According to LAK on r2SCAN geometries, an O atom (bonded to 2 In and 1 Ga; 2.80 Å from the defect) at interstitial H (charge -1; as H on metal; nearest metals Ga at 1.7 Å, In at 1.8 Å, Ga at 2.7 Å, In at 3.1 Å and Ga at 3.3 Å) in amorphous In-Ga oxide (In:Ga = 1:1) (remark: such values missed their lab check; a learned potential made the glass; usually not the lowest form at this charge; includes a lasting rearrangement of the glass) has a NQCC C_Q for ¹⁷O of 4.91 MHz.